Formula	System	Method	Remark	Harmonic band position averaged over modes with intensities as weights [cm^-1]
SiO2(101) (α-cristobalite, 4.9 single silanols/nm²)	band of the antisymmetric deformation of CH3 bonded to C (mixed with the scissor of CH2 bonded to C and N; 4 modes per cell) at the reacting site after the step O-SiMe3* + SiH2(NEt2)2 → O-SiH2(NEt2)* + SiMe3(NEt2) (earlier: SiMe3(NMe2) binds at O-H and loses NMe2 as HNMe2), 1.6 nm² surface cell	rev-vdW-DF2	such values missed their lab check in r2SCAN+rVV10; the product may have lower forms	1446
β-Si3N4(0001) functionalized with NH2 at 6.0/nm² and NH at 6.0/nm²	band of the scissor of NH2 bonded to Hf and Si (3 modes per cell) at the reacting site after the step N-H* + HfI4 → N-HfI3* + HI, 1.5 nm² surface cell	DFT (PBEsol)	such values missed their lab check in r2SCAN+rVV10; the product may have lower forms	1461